Computed values

With DFT-r2SCAN, we obtain for Be4Si3CN8 [C2] (-1.2% uniaxial strain along [001]) (remark: without LO-TO splitting) a highest Γ-point phonon frequency of 1062 cm⁻¹.

With DFT-HSE06, we obtain for Na2Ga2Se3Te [C2] (on the lattice of Ag2Ga2Se3Te) (remark: without LO-TO splitting) a highest Γ-point phonon frequency of 259 cm⁻¹.